Simulation summary

rhombohedral Sc2S3 in R-3 by r2SCAN → rms atomic displacement of scandium per Cartesian direction at 298 K 0.088 Å, rms atomic displacement of sulfur per Cartesian direction at 298 K 0.087 Å
orthorhombic Ti6Ge5 in Ibam by r2SCAN → rms atomic displacement of titanium per Cartesian direction at 298 K 0.072 Å, rms atomic displacement of germanium per Cartesian direction at 298 K 0.071 Å
KNaZnO2 in C2/c by r2SCAN → rms atomic displacement of potassium per Cartesian direction at 298 K 0.157 Å, rms atomic displacement of sodium per Cartesian direction at 298 K 0.116 Å, rms atomic displacement of zinc per Cartesian direction at 298 K 0.099 Å, rms atomic displacement of oxygen per Cartesian direction at 298 K 0.114 Å
Ti2ZnN MAX phase by r2SCAN → rms atomic displacement of titanium per Cartesian direction at 298 K 0.059 Å, rms atomic displacement of zinc per Cartesian direction at 298 K 0.106 Å, rms atomic displacement of nitrogen per Cartesian direction at 298 K 0.063 Å
vacancy-ordered double perovskite Cs2ZrCl6 by r²SCAN+rVV10 → rms atomic displacement of cesium per Cartesian direction at 298 K 0.162 Å, rms atomic displacement of zirconium per Cartesian direction at 298 K 0.136 Å, rms atomic displacement of chlorine per Cartesian direction at 298 K 0.163 Å
orthorhombic Cr3B4 in Immm by r2SCAN → rms atomic displacement of chromium per Cartesian direction at 298 K 0.054 Å, rms atomic displacement of boron per Cartesian direction at 298 K 0.061 Å
orthorhombic SnTe in Pnma by r²SCAN+rVV10 → rms atomic displacement of tin per Cartesian direction at 298 K 0.146 Å, rms atomic displacement of tellurium per Cartesian direction at 298 K 0.130 Å
ZnAlCr4S8 in F-43m by r2SCAN → rms atomic displacement of zinc per Cartesian direction at 298 K 0.091 Å, rms atomic displacement of aluminum per Cartesian direction at 298 K 0.080 Å, rms atomic displacement of chromium per Cartesian direction at 298 K 0.076 Å, rms atomic displacement of sulfur per Cartesian direction at 298 K 0.080 Å